elementary bismuth diffusion step along Ge–O–Si⁴⁺ at the interface of SiO2 with Si(111) (model A, strained by -3.8%, substitutional germanium at a Si³⁺ position, crossing bridge 33 with a Si–O–Si bond angle of 149 degrees) by PET-MAD (a learned potential) -> E_f (relative to the atom in c-Si) 1.98 eV, total-energy change for the migration step 5.13 eV
O-covered Cu–Zn–Cu(111) surface by r2SCAN (VASP, free layers: 2, k points: 12, layers: 4) -> O chemisorption energy at 1/4 ML -1.91 eV, adsorption energy of oxygen on increasing the coverage from 1/4 to 1/2 ML -0.485 eV, energy of adsorption of additional oxygen from 1/2 up to 1 monolayer coverage 1.14 eV, work function shift at 1/4 ML coverage 0.65 eV, wavenumber of the perpendicular mode of adsorbed O at 1/4 ML 481 cm^-1
atomic oxygen on the Rh(111) surface following a 3.5 L O2 exposure at 300 K by kinetic Monte Carlo on the mean of r2SCAN and BEEF-vdW -> surface coverage of O atoms 0.32 ML
oxygen diffusion via O–Si⁴⁺–O in amorphous SiO2 strained by +8.0% (model B, around site 30, Si–O–Si bond angles of 128° and 138°) by HSE06 (VASP, on relaxed structures, test path: True) -> total-energy change for the migration step -2.90 eV, migration barrier 1.34 eV
Si hopping along N(for Si³⁺)-O-Si⁴⁺ at a Si(110)/SiO2 interface, model A (across 1: Si-O-Si 125°) at -0.1% strain by PET-MAD (a learned potential) -> total-energy change for the migration step 3.89 eV, migration barrier 4.00 eV
In-for-Si substitution at plane 2, site 2 (4-fold coordinated by Si) in wide sample 4 of the a-Ti0.50Si0.50-on-Si contact by PET-MAD (a learned potential, unrelaxed) -> ΔE_seg (bulk reference) -0.972 eV
C migration along the NH–Si⁴⁺–NH path (each NH replacing O) at the Si(001)/SiO2 interface under +2.0% strain (model A, around site 4, Si–O–Si angles of 126° and 162°) by PET-MAD (a learned potential) -> total-energy change for the migration step 0.771 eV, migration barrier 2.42 eV
a Σ3(111) grain boundary in Cu with O in hole 3 and its roomy atom taken out, in a 3-fold cell by PET-MAD (a learned potential) -> GB segregation energy E_seg per defect -0.453 eV, γGB 0.291 J/m², grain boundary excess volume 1.19 angstrom